First-principles data

[DFT-PBEsol] tetragonal Al5Cu2Ni2Rh (P4mm, No. 99), +0.5% isotropic strain within the (001) plane: average volume per atom = 12.5 A^3/atom
[optB86b-vdW] rhombohedral Lu6MoO12 (R-3): calculated minimum direct band gap = 2.230 eV
[SevenNet-0 (machine-learned potential)] tetragonal BSb2Sc4 (I4/mmm, No. 139), under biaxial strain of -3% in the (100) plane, other dimensions fixed: E(ε) − E(0) = 24.46 meV atom⁻¹, mean in-plane stress (negative in compression) = -6.402 GPa
[DFT-PBEsol] orthorhombic Al2As3In2N (Cmmm, No. 65) (remark: doubtful): k (589 nm) = 2.749
[EAM (force field)] tetragonal ordered W0.5Mo0.5Pd2 (P4/mmm, No. 123): average volume per atom = 15.9 A^3/atom
[MACE-MPA-0 (machine-learned potential)] tetragonal Au2LaSbZn (P4/nmm, No. 129): lowest ω_opt(Γ) (< 0 if imaginary) = -27.58 1/cm
[optB86b-vdW] tetragonal CoGe2Ni2Ti (P4mm, No. 99): N(E) within ~0.2 eV of EF = 1.137 states/eV per atom, spin polarisation in the vicinity of the Fermi level = -26.32 %, largest single-site spin moment (m_max) = 1.003 μ_B
[MACE-MPA-0 (machine-learned potential)] hexagonal CGaV2 (P63/mmc, No. 194), +2.4% isotropic strain within the (10-10) plane: E(ε) − E(0) = 12.43 meV atom⁻¹, mean in-plane stress (negative in compression) = 6.643 GPa
[DFT-r2SCAN] ErNiAs (F-43m): average volume per atom = 18.1 A^3/atom
[DFT-r2SCAN] rhombohedral CoNb4NiW2 (R-3m, No. 166), +1% isotropic strain within the (0001) plane: net magnetization = 0.34 μ_B/atom
[MS1] AlB2-type TaB2 (P6/mmm): formation energy per atom = -0.57 eV atom⁻¹ [observed: formation enthalpy = -209.2 kJ/mol (298 K)]
[DFT-HSE06] TiNb2Al (P42/mmc): N(E) within ~0.2 eV of EF = 0.895 states/eV per atom